First-principles data

When a C dangling bond (backed by three Si) near the interface of SiO2 on 4H-SiC(11-20) (0.9 Å into the 4H-SiC from interface 2) is calculated with DFT-r2SCAN (remark: one site in one model; a lower electronic state wasn't relaxed; the same calculation in HSE06 failed its lab check), the effective correlation energy U_eff at charge state 0 is 1.68 eV.
When polar orthorhombic (Pca21) ZrO2 with Sr on 3.12% of the cation sites and compensating vacancies on 1.56% of the O sites ((001) film at -1% biaxial strain, one quasi-random Zr31SrO63 cell, uniform polarization reversal with the polar and spacer layers swapping roles) is calculated with r2SCAN+rVV10, the mean anion travel with respect to the cation sublattice is 0.553 Å and the effective charge per anion over the polarization reversal path is -2.01 e.
We ran r2SCAN with HSE06 band edges on Mo on Ta's site in ferroelectric LiTaO3 in R3c (in the growth that favours it most, with chemical potentials relative to the elements of -1.93 eV for Mo and -5.36 eV for Ta) (remark: a lower state may be missing; not checked against measurements) and found that its E_f(q = -3, EF = E_VBM) is 15.14 eV.
We ran optB88-vdW//r2SCAN+rVV10 on the reaction O-H* + HfCp(NMe2)3 → O-Hf(C5H5)(NMe2)2* + HNMe2 (HfCp(NMe2)3 = (cyclopentadienyl)tris(dimethylamido)hafnium) at a full inhibitor layer of butylamine (bound by BuNH2 + OH* → C4H10N* + H2O; 4.2 per nm²), less one molecule per cell, on amorphous HfO2 with 6.7 OH per nm² (1.19 nm² cell) (remark: not checked against measurements; a surface atom is drawn up, over an unknown barrier; one patch of a glass that a learned potential made) and found that its ΔEr for forming the adsorbed products from the non-interacting reactants is -0.47 eV.
When [Ga(NH3)6]³⁺(aq) (octahedral, singlet) is calculated with B3LYP-D4/C-PCM with no outer waters, the Ga–NH3 bond length is 2.104 Å.
When Si–C bond cleavage by aqueous NH2O⁻ in the low-k organosilicate cluster model SiF3-CH3 (3 further explicit waters, etchant at 1 mol/L, associative path) is calculated with DLPNO-CCSD(T)/CBS//B3LYP-D4 plus ωB97M-V/SMD solvation (remark: this method missed its lab check), the Gibbs free energy of association of the separated reactants into the reactant complex at 25 °C is 32.0 kJ/mol, the free energy of TS1 (Si–O formation with H transfer) relative to the isolated reactants at 25 °C is 36.3 kJ/mol, the ΔG of the first intermediate (adduct) vs. separated reactants at 25 °C is -54.5 kJ/mol, the G_rel of the second TS (H transfer and Si–O bond formation, 25 °C, zero at the isolated reactants) is 82.0 kJ/mol, the Gibbs free energy of the second intermediate (adduct) relative to the separated reactants at 25 °C is -12.4 kJ/mol and the Gibbs energy of the third transition state relative to the separated reactants (Si-C breaks and H transfer, 25 °C) is 64.9 kJ/mol.
When a surface Zn atom (bonded to 3 O, and to N of the adsorbate; 1.6 Å below the adsorbate-free surface's top heavy atom) beside intact adsorbed Sn(NMe2)4 on bare a-InGaZnO4 surface (coverage 0.86 per nm²) is calculated with r2SCAN on r2SCAN+rVV10 geometries (remark: one small patch, and a learned potential made the glass), the Q_Bader of Zn (ground state) is 1.24 e and the final-state partial charge on Zn from Bader analysis, including the charge of the core hole is 1.81 e.
When the etch step (*Si)SiF3 + HF(g) → *SiH + SiF4(g) (HF breaking the last Si-Si back bond; once the site has reacted with 2 HF) on (2×1)-reconstructed Si0.5Ge0.5(100) surface with each dimer atom terminated by one hydrogen atom (at the Si that starts bonded to F at 1.58, F at 1.59, F at 1.59 and Si at 2.33 Å, whose 2.33 Å bond breaks, 1.22 nm² cell) is calculated with rev-vdW-DF2//r2SCAN+rVV10 (remark: not checked against measurements; may include the relief of strain in an etched pit; one random arrangement of the alloy), the reaction energy ΔEr (free reactants → free products) is -1.23 eV, the energy of reaction from infinitely separated reactants to surface-bound products prior to desorption is -1.51 eV and the desorption energy E_des of the volatile product is 0.27 eV.
When the Al self-interstitial atom diffusing along the Σ5 (310) symmetric [001] tilt grain boundary in RuAl with the CsCl structure is calculated with RPBE (remark: not checked against measurements; may depend on the cell's width; the defect's lowest form includes an antisite, and might come apart; a path might leave an antisite behind), the migration barrier along the easiest direction, referenced to bulk is 1.38 eV and the migration barrier in the easiest direction minus the bulk's, plus the segregation energy is -2.66 eV.
When SiH3(NiPr2) adsorbed at the a-Si3N4 surface with 4.3 nm⁻² NH2 and 4.3 nm⁻² NH (coverage 0.86 per nm², intact) is calculated with RPBE-D3//r2SCAN+rVV10 (remark: not checked against measurements; one small patch, and a learned potential made the glass; the surface is metastable, as it has a lower form), the adsorption energy, defined as E(adsorbate/surface) − E(surface) − E(free adsorbate) is -0.66 eV.
When non-resonant production of the fragment ion pair Ga⁺ + SiH3⁻ by electron impact on gaseous Ga(SiH3) is calculated with PBE0-D3(BJ)//ωB97X-D3(BJ) (remark: not checked against measurements), the thermodynamic threshold (T = 0 K) is 6.96 eV.
We ran r2SCAN on HSE06 geometries on a vacant Ga site complexed with a N-for-As substitution (Va_Ga–N_As) in zinc-blende GaAs in #216 (charge -1, spin 1, about Cs symmetry, nucleus: As with 3 Ga at 2.44 to 2.46 Å, with the most spin, mean of 2 alike) (remark: the isotropic part lacks core polarization; in a test radical the isotropic part was over 25% off the all-electron value) and found that its isotropic part of the ⁷⁵As hyperfine interaction is 179 MHz and its ⁷⁵As anisotropic hyperfine constant b (A∥ = a + 2b) is 65.7 MHz.
We ran PBE0-D3(BJ)//ωB97X-D3(BJ) on the gas-phase dissociative electron attachment e⁻ + RhCp(C4H6) → RhCp⁻ + 1,3-C4H6 (ligand: butadiene) (remark: not checked against measurements) and found that its thermodynamic threshold (T = 0 K) is 2.65 eV.
When gas-phase negative ion formation via e⁻ + GaClBr → GaBr + Cl⁻ is calculated with CCSD(T)//ωB97X-D3(BJ) (remark: not checked against measurements), the thermodynamic threshold (T = 0 K) is -1.51 eV.
We ran RPBE on r2SCAN geometries on the recoil ejection of Si from the surface of bare Si(111), with adatoms and rest atoms (2×2) (kick along the outward normal to the Si atom, which has 3 Si-Si bonds to the surface and lies 0.70 Å below the highest atom, 1.54 nm² cell at 0 K) (remark: the same calculation in r2SCAN missed its lab check on differences between elements' cohesive energies) and found that its neutral Si removal energy at frozen geometry is 5.97 eV.
We ran r2SCAN ΔSCF on Al on Zr's site next to interstitial H in HfZrO4 in Pc (polar orthorhombic phase, Hf and Zr in alternate (001) planes, charge 0, atom: Al with 6 O at 1.88 to 2.02 Å, part of the defect) (remark: such values missed their lab check, which had only other elements) and found that its ΔEB(Al 2p) relative to Al_Hf (q = -1) is 0.02 eV, its initial-state Al 2p binding-energy shift with respect to the Al_Hf defect with charge -1 is -0.01 eV and its final-state screening term in ΔEB(Al 2p) relative to Al_Hf(q = -1) is 0.03 eV.